compound, space group, functional, remark, result
Ti-Pt-Au compound Ti2PtAu, No. 123, MACE-MPA-0 (machine-learned potential), -, elastic constant C44 80.53 GPa; Poisson's ratio (Hill average) 0.373; longitudinal speed of sound in a polycrystal 4.264 km/s; transverse speed of sound in a polycrystal 1.917 km/s; elastic Debye temperature 254.2 K
PbSi6C2Ge5, No. 160, MACE-MPA-0 (machine-learned potential), -, elastic constant C44 23.95 GPa; Poisson's ratio (Hill average) 0.323; longitudinal speed of sound in a polycrystal 5.085 km/s; transverse speed of sound in a polycrystal 2.598 km/s; elastic Debye temperature 320.8 K
V-Os compound V2Os, No. 164, SevenNet-l3i5 (machine-learned potential), -, elastic constant C44 62.90 GPa; Poisson's ratio (Hill average) 0.381; longitudinal speed of sound in a polycrystal 5.552 km/s; transverse speed of sound in a polycrystal 2.438 km/s; elastic Debye temperature 341.8 K
Ga2Al4P3Bi3, No. 115, PBEsol, -, elastic constant C44 36.21 GPa; Poisson's ratio (Hill average) 0.285; longitudinal speed of sound in a polycrystal 4.328 km/s; transverse speed of sound in a polycrystal 2.374 km/s; elastic Debye temperature 267.7 K
GaAl3N2P2, No. 156, LDA, -, elastic constant C44 48.20 GPa; Poisson's ratio (Hill average) 0.290; Vickers hardness (empirical estimate) 8.671 GPa; longitudinal speed of sound in a polycrystal 7.623 km/s; transverse speed of sound in a polycrystal 4.143 km/s; elastic Debye temperature 558.9 K
molybdenum tantalum niobium carbide MoTaNb2C2, No. 156, PET-OMAD-S (machine-learned potential), -, elastic constant C44 49.86 GPa; Poisson's ratio (Hill average) 0.334; longitudinal speed of sound in a polycrystal 5.696 km/s; transverse speed of sound in a polycrystal 2.843 km/s; elastic Debye temperature 400.4 K
Pt-Au-Cu compound Pt3Au2Cu, No. 164, EAM (force field), -, elastic constant C44 33.72 GPa; Poisson's ratio (Hill average) 0.408; longitudinal speed of sound in a polycrystal 3.667 km/s; transverse speed of sound in a polycrystal 1.445 km/s; elastic Debye temperature 197.6 K
AgIn2AsS2, I-4m2, PET-MAD-S 1.6 (machine-learned potential), -, elastic constant C44 17.01 GPa; Poisson's ratio (Hill average) 0.373; longitudinal speed of sound in a polycrystal 3.808 km/s; transverse speed of sound in a polycrystal 1.713 km/s; elastic Debye temperature 194.5 K
magnesium yttrium nitride Mg2YN, No. 166, PET-OMat-S (machine-learned potential), -, elastic constant C44 17.09 GPa; Poisson's ratio (Hill average) 0.276; longitudinal speed of sound in a polycrystal 5.245 km/s; transverse speed of sound in a polycrystal 2.919 km/s; elastic Debye temperature 360.1 K
titanium gallium nitride Ti2GaN, No. 160, SevenNet-l3i5 (machine-learned potential), -, elastic constant C44 53.88 GPa; Poisson's ratio (Hill average) 0.319; longitudinal speed of sound in a polycrystal 6.427 km/s; transverse speed of sound in a polycrystal 3.312 km/s; elastic Debye temperature 468.2 K
ordered Sn0.5Ge0.25Si0.25, No. 160, PBEsol, -, elastic constant C44 30.62 GPa; Poisson's ratio (Hill average) 0.253; Vickers hardness (empirical estimate) 5.098 GPa; longitudinal speed of sound in a polycrystal 4.484 km/s; transverse speed of sound in a polycrystal 2.580 km/s; elastic Debye temperature 282.0 K
zinc silicon nitride, No. 166, PET-OMat-S+D3(BJ) (machine-learned potential), -, elastic constant C44 34.17 GPa; Poisson's ratio (Hill average) 0.338; longitudinal speed of sound in a polycrystal 8.072 km/s; transverse speed of sound in a polycrystal 3.997 km/s; elastic Debye temperature 653.1 K
magnesium cadmium tin oxide MgCd3Sn2O8, No. 166, PET-OMat-S+D3(BJ) (machine-learned potential), -, elastic constant C44 37.90 GPa; Poisson's ratio (Hill average) 0.363; longitudinal speed of sound in a polycrystal 5.379 km/s; transverse speed of sound in a polycrystal 2.493 km/s; elastic Debye temperature 350.9 K
Sr3Ca3GeS8, R-3m, SevenNet-0 (machine-learned potential), -, elastic constant C44 31.34 GPa; Poisson's ratio (Hill average) 0.276; longitudinal speed of sound in a polycrystal 5.359 km/s; transverse speed of sound in a polycrystal 2.980 km/s; elastic Debye temperature 333.1 K
Ti-Zn-Sn compound Ti6ZnSn2, No. 189, PET-MAD-S 1.6 (machine-learned potential), doubtful: it relaxed to a cell whose proportions differ from the given one's by over 8%, elastic constant C44 81.08 GPa; Poisson's ratio (Hill average) 0.348; longitudinal speed of sound in a polycrystal 5.009 km/s; transverse speed of sound in a polycrystal 2.418 km/s; elastic Debye temperature 309.2 K
barium titanium phosphide BaTi2P2, No. 139, PET-OMat-S (machine-learned potential), -, elastic constant C44 40.13 GPa; Poisson's ratio (Hill average) 0.243; longitudinal speed of sound in a polycrystal 4.894 km/s; transverse speed of sound in a polycrystal 2.850 km/s; elastic Debye temperature 334.2 K